Simulation summary

At the r²SCAN level, cubic Zr4Os2N (space group Fd-3m) (face: (1 1 1)) shows a surface energy of the most stable (111) termination of 1.70 J m⁻².
According to r2SCAN+rVV10, Hf3Zn3N (space group Fd-3m) (face: (1 1 1)) has a surface energy of the most stable (111) termination of 1.99 J m⁻² and an electron work function ϕ of the (111) facet in its energetically favoured termination of 4.25 eV.